InGaZnO4 (P2/m), Hf on In's site next to a vacancy of In, with its cations ordered, in its lowest form at each charge by HSEsol (remark: the supercell may bias an open shell's anisotropy; not checked against measurements) -> linear strain dependence of the formation energy under in-plane biaxial tension on (001), defect charge -1, Fermi level pinned at the valence band edge 25 meV/%, formation energy strain slope, uniaxial tension ∥ [100], q = -1, E_F − E_VBM = 0 20 meV/%
a Si dangling bond (backed by two Si and one O) near the interface of SiO2 on Si0.75Ge0.25(001) strained to Si, 0.7 Å into the Si0.75Ge0.25 from interface 2, total charge 0, reaction: Si• + H2O → Si-OH + H by HSE06 + transition-state theory with a kT/h prefactor (remark: one path at one site in one model; the released atom ends up bonded, not free; an end point may not be fully relaxed; more than one step, with one saddle converged; not checked against measurements) -> log10 of the ZPE-corrected reverse rate constant in s⁻¹ at 125 °C -1.2, log10 of the ZPE-corrected reverse rate constant in s⁻¹ at 400 °C 4.8
Ru (P6_3/mmc), Ga_Ru at an edge ⟨a⟩ dislocation with a prismatic glide plane, Burgers vector 1/3⟨11-20⟩, line along [0001], glide plane (1-100), one defect per 8.5 Å of line by r2SCAN on PBEsol geometries (remark: this method missed its lab check in other metals) -> defect–dislocation interaction energy, with attraction counted as positive 1.11 eV
otherwise H-covered Si(001)-2×1, reaction Ge2H6(g) → GeH3* + GeH3* (dissociative adsorption; GeH3 goes to the Ga atom and GeH3 to the Si atom) at the two atoms of one dimer (bare Si and bare Ga), 2.36 nm² cell by transition-state theory on r2SCAN+rVV10 (remark: this method missed its lab check on barriers) -> common logarithm of the barrier-crossing frequency per free site, in s⁻¹, from the gas at 1 Torr and 400 °C 0.9, common logarithm of the barrier-crossing frequency per free site, in s⁻¹, from the gas at 1 Torr and 600 °C 1.2, common logarithm of the barrier-crossing frequency per free site, in s⁻¹, from the gas at 1 Torr and 800 °C 1.5, common logarithm of the barrier-crossing frequency per free site, in s⁻¹, from the gas at 1 Torr and 1000 °C 1.7, log10[k(400 °C)/s⁻¹], starting from the adsorbed state 8.2, log10[k(600 °C)/s⁻¹], starting from the adsorbed state 9.3
RuO4 on clean Ta(110), coverage 0.81 per nm², reacted: split into RuO (on Ta) and 3 × O (on Ta), 3 Ru-O bonds opened by r2SCAN+rVV10 -> adsorbate Bader charge (all original atoms) -5.18 e, ΔΦ -0.46 eV
clean GaN(10-10) surface, reaction Zn (adatom) + Ga (top layer) → Zn (top layer) + Ga (adatom) (an adatom's exchange into the top layer), 1.32 nm² cell by ωB97M-V//r2SCAN+rVV10 (remark: not checked against measurements) -> reaction energy (negative = exothermic) -0.31 eV
Gd-doped polar orthorhombic Hf0.25Zr0.75O2 (Pca2₁) with Gd on 12.5% of cation sites and charge-compensating vacancies on 3.12% of O sites, stress-free, one quasi-random Zr21Hf7Gd4O62 cell by r2SCAN+rVV10 (remark: not checked against measurements; the polar phase is strongly distorted; a more distorted form of the stress-free polar phase is lower) -> a 5.249 angstrom, b-axis lattice constant 5.125 angstrom, unit-cell parameter c 5.127 angstrom
ScCl3 + AsH3⁺ product channel in the gas-phase dissociation of ScCl3(AsH3)⁺ by ωB97M-V//ωB97X-D3(BJ) (remark: not checked against measurements) -> D(0 K) 0.58 eV
gas-phase dissociative ionization e⁻ + BMeBr2 → BMeBr + Br⁺ + 2 e⁻ by CCSD(T)//ωB97X-D3(BJ) (remark: not checked against measurements) -> E_th (thermochemical, 0 K) 16.03 eV
monoclinic HfO2, O_i center, charge +1, spin 1/2, about C1 symmetry, nucleus: O with 1 O at 1.38 Å and 3 Hf at 2.17 to 2.77 Å, part of the defect and with the most spin by r2SCAN on HSE06 geometries (remark: the sign means little, as η is near 1) -> ¹⁷O quadrupolar coupling constant C_Q 13.8 MHz
aqueous Si(OCH3)2(CH2OC(O)(CH2CH2CH3))-OCH3, before any attack on the bond shown by the dash by B3LYP-D4/C-PCM -> d(Si–O) for the bond to the leaving group 1.632 angstrom
beta-Si3N4 (P63/m), Bi on Si's site, net spin 0 μB at charge +1 and 1 μB at charge 0 by HISS (remark: one charge is never the lowest (negative U); such barriers missed their lab check, and real ones can be far lower) -> classical electron-capture energy barrier from the crossing of the configuration-coordinate curves, initial charge +1 2.36 eV, E_b (Marcus), electron capture, q = +1 2.12 eV, height of the crossing point above the initial-state minimum in the configuration coordinate diagram, hole capture at q = 0 0.98 eV, hole capture barrier from Marcus theory (initial charge state 0) 0.78 eV
2H-WS2 (P63/mmc), Se on S's site, 2H polytype, at the measured lattice, charge 0, atom: S with 3 W at 2.40 Å, 3.4 Å from the defect by r2SCAN ΔSCF (remark: such values missed their lab check, which had only other elements) -> binding-energy shift of the S 2p photoemission peak from its position in the defect-free material 0.02 eV, initial-state term of ΔE_B(S 2p) (defective minus perfect crystal) 0.02 eV, final-state term of the S 2p CLS (referenced to the defect-free bulk) 0.00 eV
Si(111), with one H on each top Si atom, etch step (*Si)GeH3 + HF(g) + H2O(g) → *SiH + GeH3F(g) + H2O(g) (HF breaking the last Ge-Si back bond, with H2O as the proton's relay), 1.15 nm² cell by HSE06-D3(BJ)//r2SCAN+rVV10 (remark: not checked against measurements) -> total binding energy of the two coadsorbed reactants relative to the free molecules and surface (negative if bound) -0.68 eV, energy of the separated products relative to the separated reactants 0.21 eV, energy change on forming the adsorbed products from the separated reactants -0.33 eV, ΔE for desorbing both volatile reaction products 0.54 eV
clean (111) surface of rhodium, surface Rh atom (bonded to 9 Rh, and to C and Mg of the adsorbate; 0.2 Å above the adsorbate-free surface's top heavy atom) beside intact adsorbed MgCp2, coverage 1.01 per nm² by PBEsol ΔSCF on r2SCAN+rVV10 geometries (remark: its lab check passed, but had no case like this; partly dissociated, with a bond stretched by over 18%; at best metastable, as a reacted form is lower) -> Rh 3d5/2 BE (vs. E_F, one-point calibration to experiment) 306.91 eV, Rh 3d5/2 relative binding energy (substrate line set to zero) -0.31 eV
amorphous Ta2O5 surface with an OH density of 4.7 nm⁻², HfCl4 adsorbed on a full inhibitor layer of butanethiol (bound by BuSH + OH* → C4H9S* + H2O; 3.1 per nm²), less one molecule per cell,, 1.27 nm² cell by r2SCAN+rVV10 (remark: not checked against measurements; includes a rearrangement of the surface; one patch of a glass that a learned potential made; the slab has a lower form) -> adsorption energy of the intact molecule, negative when bound -1.81 eV
clean Si(001)-2×1, neutral Sn atom on Si's site, 2.36 nm² cell by r2SCAN+rVV10 (remark: this method missed its lab check) -> segregation energy to the first (top) atomic layer from the 9th (negative = energetically favored) -0.99 eV, ΔE_seg (L9 → L2), <0 favourable -0.30 eV, third-layer segregation energy between the dimer rows, referenced to the ninth layer, negative if favourable -0.34 eV, E_seg, 9th → 3rd layer, under a dimer row (negative if favorable) -0.13 eV, E(layer 4, between dimer rows) − E(layer 9) -0.26 eV, segregation energy from the ninth to the fourth atomic layer (under a dimer row), negative if favourable 0.13 eV
Mo(110), with half a layer of O in threefold hollows (2×1), surface Mo atom (bonded to 2 O and 9 Mo, and to N of the adsorbate; 1.1 Å below the adsorbate-free surface's top heavy atom) beside adsorbed atomic N, coverage 0.89 per nm² by r2SCAN ΔSCF on r2SCAN+rVV10 geometries -> Mo 3d5/2 BE (vs. E_F, one-point calibration to experiment) 228.32 eV, Mo 3d5/2 relative binding energy (substrate line set to zero) 0.42 eV, ΔBE_initial(Mo 3d5/2) vs. substrate peak 0.49 eV, final-state term of ΔE_B(Mo 3d5/2) relative to the substrate peak -0.07 eV
gas-phase silylation Si(CH3)3(N(CH3)2) + SiH4 → CH3N(CH3)Si(CH3)2SiH3 + CH4 by PW6B95-D3(BJ)//ωB97X-D3(BJ) (remark: not checked against measurements) -> enthalpy change from reactants to products at 298 K 0.8 kJ/mol
α-cristobalite SiO2(101) with 2.4 OSiMe3 and 2.4 OH per nm², band of the bend of OH bonded to Si (mixed with the rock of CH3 bonded to Si; Si-O stretch of OH bonded to Si; 2 modes per cell), 1.6 nm² cell by r2SCAN+rVV10 (remark: such values missed their lab check in r2SCAN+rVV10; one of several forms of this termination; less sure, as it couples to atoms that were held) -> intensity-weighted band center in the harmonic approximation 844 cm-1
C at the Σ9 symmetric tilt boundary with GB plane (114) and tilt axis [1-10] in bcc W, one solute atom per 0.85 nm² by RPBE (remark: the same calculation in r2SCAN missed its lab check) -> impurity segregation energy at the preferred site with respect to an interstitial position in bulk W (negative = exothermic) -2.90 eV
initially bare cubic TaN(100), after replacing 2.6 N per nm² by 3 F each, 0.77 nm² cell by RPBE//r2SCAN+rVV10 (remark: r2SCAN+rVV10's magnetism here may be an artefact; the starting surface has a lower form) -> work function 5.13 eV, ΔΦ relative to the unmodified surface 2.19 eV
P21/c HfO2 with 12.5% of the cations replaced by Te, stress-free, one quasi-random Hf28Te4O64 cell by HSE06 on r2SCAN+rVV10 geometries (remark: not checked against measurements) -> energy relative to the polar o-phase (Pca2_1) -73.6 meV per formula unit
4H-SiC (P63mc) with Ga on 1.56% of the Si sites (7.6×10²⁰ cm⁻³), periodic array of neutral dopants, site beside 4 C (hexagonal), at the undoped r2SCAN lattice, a competing form, moved to the site beside 4 C (quasi-cubic), site symmetry 3m by DFT (r2SCAN) (remark: not checked against measurements) -> energy with respect to the energetically favoured geometry of site symmetry 3m 0.05 eV, mean Ga nearest-neighbour bond length 1.997 angstrom, shortest Ga nearest-neighbor distance 1.988 angstrom, longest first-neighbour distance around the gallium atom 2.000 angstrom, Ga off-center displacement 0.01 angstrom
a Si dangling bond (backed by three Si) near the interface of HfSiO4 on Si(001), 0.5 Å into the Si from interface 2, the lower (001) face of Si against HfSiO4, total charge 0, reaction: Si• + H2 → Si-H + H by hybrid DFT (HSE06) (remark: one path at one site in one model; the released atom ends up bonded, not free; an end point may not be fully relaxed; more than one step, with one saddle converged; this method missed its lab check) -> E_TS relative to neutral DB + H2(g) 1.17 eV
amorphous indium gallium zinc oxide with an atomic ratio of In:Ga:Zn = 1:3:6, Ga atom (with a share of the trapped electrons; neighbours O at 1.82, 1.88 and 1.93 Å; nearest metal Ga at 2.35 Å; 4.18 Å from the defect) at interstitial H (charge -1; as a hydroxyl; nearest metals Zn at 2.3 Å, Zn at 2.4 Å, Ga at 2.4 Å, Zn at 2.7 Å and Zn at 2.9 Å) by HSE06 on r2SCAN geometries (remark: such values missed their lab check; a learned potential made the glass; metals trap two of the electrons, and in HSE06 such forms are almost never as stable as charge +1) -> ⁷¹Ga quadrupolar coupling constant C_Q -23.1 MHz, quadrupole asymmetry parameter η 0.85
a-SiCN:H with 39 at.% H (modeled as Si36N22C28H54), one Ar atom by transition-state theory on PBE0-D3(BJ) on r2SCAN+rVV10 geometries (remark: not checked against measurements; the glass is a bond-switching model; uncertain by an order of magnitude or more; a real film may be far more permeable; in some cells the top is approximate, as no saddle converged) -> median log10 gas permeability over 5 cells (mol·m⁻¹·s⁻¹·Pa⁻¹, dilute limit, 25 °C) -24.1, median log10 gas permeability over 5 cells (mol·m⁻¹·s⁻¹·Pa⁻¹, dilute limit, 200 °C) -20.4, median log10 gas permeability over 5 cells (mol·m⁻¹·s⁻¹·Pa⁻¹, dilute limit, 400 °C) -18.5
single Nb atom on a freestanding hexagonal-phase SiO2 bilayer, pristine, where it lands by r2SCAN+rVV10 (remark: this method missed its lab check) -> vertical distance from the sheet midplane 4.55 angstrom
wurtzite AlN alloyed with Zn and Hf at 16.7% and 16.7% of the cation sites, respectively, (0001) film at -3% biaxial strain, one quasi-random Al32Zn8Hf8N48 cell by HSE06 on r2SCAN+rVV10 geometries (remark: this method missed its lab check) -> calculated VBM–CBM gap (counting any defect levels) 2.91 eV
aqueous cleavage of the Si-O bond of Si(SiH3)3-OH (a cluster model of silicon) by HF with H3O⁺, 3 further explicit waters, etchant at 1 mol/L, its parts already together, direct path with no adduct by B3LYP-D4/C-PCM (remark: this method missed its lab check) -> Gibbs energy change at 25 °C on going from the structure at the foot of the ωB97M-V barrier to the one at its top 55.8 kJ/mol
Ca3Ga5 (Cmcm), r2SCAN structure, axes a < b < c by DFT (PBEsol) -> ⟨v_F⟩ 5.21 ×10⁵ m/s
2L MoSe2 (R-type, AbA BcB → AbA CaC sliding), under a vertical pressure of 1 GPa, sites lettered from the bottom, anions in capitals by rev-vdW-DF2 (remark: not checked against measurements; sensitive to the choice of valence shells) -> energy barrier for interlayer sliding 24.30 meV per unit cell, activation energy per unit area for layer sliding 2.586 meV Å⁻², maximum lateral force per unit area during interlayer sliding 687 MPa